Computed values

With PBEsol, we obtain for Cd1 Hf1 Sc1 Zn1 (P4mm, #99) (at the lattice parameters of ScHfZnIn) a phonon-limited resistivity at 300 K of 32.5 μΩ cm.

With PBEsol, we obtain for LaAuSe2 (Pnnm) (on the lattice of LaAuS2) a calculated band gap of 0.98 eV.

Calculations on La1 Te2 (Pmmn, #59) with r2SCAN yield a density of 6.746 g/cm³, a mean distance to the nearest neighbour of 3.303 Å, a lattice constant a of 4.563 Å, a lattice constant b of 4.584 Å, a lattice constant c of 9.277 Å and a mean distance from the Te site to its first shell of neighbours of 3.314 Å. Measurements on La1 Te2 (Fe2As structure, P4/nmm) find a density of 6.82 g/cm³.

Calculations on Ga2AlPSb2 (Imm2) with r2SCAN (remark: without LO-TO splitting) yield a highest zone-center phonon frequency of 376 cm-1.